Simulation summary

r²SCAN+U+rVV10 gives RbCoMoCl<sub>6</sub> (C2) a hole effective mass m<sub>h</sub>* at 8° from [100] of 2.6 m_0, a m*<sub>h</sub>,b of 4.2 m_0 and an effective hole mass along a direction tilted 8° from the normal to the a–b plane of 7.9 m_0.
r²SCAN predicts that Ba<sub>3</sub>Au<sub>2</sub>Si<sub>4</sub> (C2/m) has an average Bader volume per Ba atom of 27.5 Å^3, an average Bader volume per Au atom of 30.1 Å^3 and an average Bader volume per Si atom of 24.4 Å^3.
r²SCAN+U+rVV10 predicts that CrHI<sub>4</sub> (C2/c) has a T<sub>MFA</sub> of 103 K, a T<sub>CW</sub> of 103 K and a spin-wave bandwidth of 34 meV.
r²SCAN gives Yb<sub>2</sub>Te<sub>4</sub>O<sub>11</sub> (C2/c) a d<sub>NN</sub>(Te–O) of 1.84 Å and a d<sub>NN</sub>(Yb–O) of 2.21 Å.
r²SCAN predicts that Sc<sub>3</sub>Zr<sub>2</sub>Zn (P4/mmm) has a d<sub>NN</sub>(Sc–Zn) of 2.90 Å, a d<sub>NN</sub>(Sc–Zr) of 3.20 Å and a d<sub>NN</sub>(Sc–Sc) of 3.23 Å.
r²SCAN+U+rVV10 gives Cs<sub>2</sub>HgMnBr<sub>6</sub> (Fm-3m) a magnetization M of 0.00 μB/atom.
HSE gives RbTlNpF<sub>6</sub> (P-31c) a theoretical direct band gap of 4.14 eV.
r²SCAN gives VFeRhGa (F-43m) a volume dependence of the magnetic moment, ∂ln m/∂ln V of 1.78 and a bulk modulus under hydrostatic loading of 195 GPa.
r²SCAN predicts that Sr<sub>5</sub>Al<sub>5</sub>Si (P-6m2) has an interband contribution to ε<sub>2</sub> at 3 eV of 12 and an interband contribution to ε<sub>2</sub> at 5 eV of 4.9.
r²SCAN+rVV10 predicts that Ba2Sr2Bi2S (I4/mmm) has a volume per atom of 39.7 Å^3/atom.
r²SCAN predicts that Sr<sub>3</sub>LaTa<sub>3</sub>O<sub>12</sub> (R3m) has a lanthanum electric field gradient (V<sub>zz</sub>) of -4.14 ×10²¹ V/m², an electric field gradient asymmetry η at the lanthanum nucleus of 0.00, a magnitude of C<sub>Q</sub>(La) of 20.6 MHz and a position of the highest-frequency peak in the lanthanum NQR spectrum of 4.41 MHz.
r²SCAN gives Ba<sub>2</sub>Al<sub>3</sub>Ge (Pmm2) an E<sub>form</sub> of -0.43 eV atom⁻¹.
r²SCAN gives ScZrS<sub>3</sub> (P-6c2) a volume-normalised absorption cross-section of a small spherical particle in water over 400–700 nm of 6.7 μm²/μm³ and a volume-normalised absorption cross-section of a small spherical particle in water over 700–1350 nm of 11 μm²/μm³.
r²SCAN+U gives Ba<sub>2</sub>PtNpO<sub>6</sub> (C2/m) an average Ba Bader charge of 1.60 e, an average Pt Bader charge of 0.89 e, an average Np Bader charge of 2.75 e and an average O Bader charge of -1.14 e.
r²SCAN gives CdReO<sub>4</sub>Br (C2/m) an electron effective mass m* of 4.70 m_0.
r²SCAN+U+rVV10 gives KCr<sub>2</sub>Cl<sub>6</sub> (P-31m) a volume per atom of 25.9 Å^3/atom.
r²SCAN predicts that Nb3W2Mo2 (P-1) has a real part of the dielectric constant at a wavelength of 633 nm of -4.7 and an imaginary permittivity ε″ at 633 nm of 25.
r²SCAN gives Ag<sub>4</sub>SeF (P2<sub>1</sub>/m) a PDOS(E<sub>F</sub>) of silver 4d orbitals per eV per atom of Ag of 0.085, a PDOS(E<sub>F</sub>) of selenium 4p orbitals per eV per atom of Se of 0.71 and a PDOS(E<sub>F</sub>) of fluorine 2p orbitals per eV per atom of F of 0.043.
r²SCAN predicts that Co<sub>5</sub>Ga<sub>6</sub> (Immm) has a Co 3d orbital occupancy per atom of 8.0, a Co 3d-band center vs. E<sub>F</sub> (occupied states) of -1.84 eV, a Ga 4s orbital occupancy per atom of 1.0, a Ga 4s-band center vs. E<sub>F</sub> (occupied states) of -7.56 eV, a Ga 4p orbital occupancy per atom of 2.3 and a Ga 4p-band center vs. E<sub>F</sub> (occupied states) of -4.47 eV.
r²SCAN+rVV10 gives Na<sub>2</sub>Cd<sub>3</sub>Br<sub>8</sub> (C2/m) a VB1–VB2 splitting of 0.00 eV.
r²SCAN+rVV10 predicts that LiTl<sub>2</sub>ScBr<sub>6</sub> (P2<sub>1</sub>/c) has a volume per atom of 28.8 Å^3/atom.
r²SCAN gives Zr2PbC (P63/mmc) a resistivity–mean free path product along the worst axis of 40.1 ×10⁻¹⁶ Ω m².
HSE predicts that Cs5AgO2Te (P4/mmm) has a theoretical direct band gap of 2.29 eV, a theoretical band gap with SOC of 2.25 eV and a theoretical direct band gap with SOC of 2.27 eV.
r²SCAN shifted to the HSE06 gap + SOC gives Pb<sub>3</sub>O<sub>2</sub>I<sub>2</sub> (Pnma) a static refractive index n(0) of 2.49, a high-frequency dielectric constant of 6.19, a n(589 nm) of 2.72, a birefringence Δn at long wavelengths of 0.038, a refractive-index anisotropy at 589 nm of 0.059 and an optical absorption edge at 1 μm⁻¹ (direct transitions only) of 2.75 eV.
r²SCAN+rVV10 gives Cs<sub>2</sub>OsBr<sub>2</sub>F<sub>4</sub> (Fmmm) an energy above the hull (EAH) of 27 meV per atom, an E<sub>coh</sub> of 3.92 eV atom⁻¹, a crystallographic density D<sub>x</sub> of 5.38 g/cc and a formation energy E<sub>f</sub> calculated with spin–orbit coupling (SOC) of -2.080 eV atom⁻¹.
r²SCAN+rVV10 gives ScNbS4 (C2/m) a Sc 3d orbital occupancy per atom of 1.7, a Nb 4d orbital occupancy per atom of 3.7, a S 3p orbital occupancy per atom of 4.5 and a S 3p-band center vs. E<sub>F</sub> (occupied states) of -2.66 eV.
r²SCAN gives Zr<sub>5</sub>PdBi<sub>3</sub> (P6<sub>3</sub>/mcm) a DOS at the Fermi level (SOC included) of 0.63 per eV per atom.
r²SCAN + SOC gives ScOF (P41212) a valence-band spin-splitting energy of 0.00 meV and a conduction-band spin splitting of 0.00 meV.
r²SCAN predicts that CaLaAgGa (F-43m) has a PDOS(E<sub>F</sub>) of calcium 3d orbitals per eV per atom of Ca of 0.40, a PDOS(E<sub>F</sub>) of lanthanum 5d orbitals per eV per atom of La of 0.77, a PDOS(E<sub>F</sub>) of lanthanum 4f orbitals per eV per atom of La of 0.13, a PDOS(E<sub>F</sub>) of silver 4d orbitals per eV per atom of Ag of 0.076, a PDOS(E<sub>F</sub>) of gallium 4s orbitals per eV per atom of Ga of 0.027 and a PDOS(E<sub>F</sub>) of gallium 4p orbitals per eV per atom of Ga of 1.10.
r²SCAN+rVV10 gives Tl<sub>3</sub>Y<sub>3</sub>HfS<sub>8</sub> (R-3m) an E<sub>form</sub> of -1.74 eV atom⁻¹.
r²SCAN gives La<sub>2</sub>TaVN<sub>5</sub> (P2<sub>1</sub>) a d<sub>NN</sub>(V–N) of 1.73 Å, a d<sub>NN</sub>(Ta–N) of 1.92 Å and a d<sub>NN</sub>(La–N) of 2.49 Å.
r²SCAN + SOC gives monoclinic Na<sub>2</sub>CO<sub>3</sub> a band gap E<sub>g</sub> including spin-orbit coupling (r2SCAN) of 4.84 eV.